When hexagonal La₂O₃ (+2% [112̄0] uniaxial strain) is calculated with MACE-MPA-0 (machine-learned potential), the E_strained − E_unstrained is 1.083 meV atom⁻¹ and the σ (uniaxial, tension positive) is 1.047 GPa.
When AlBNSb in Cm (-0.75% uniaxial strain along [010]) is calculated with SevenNet-0 (machine-learned potential), the E_strained − E_unstrained is 0.389 meV atom⁻¹ and the σ (uniaxial, tension positive) is -1.009 GPa.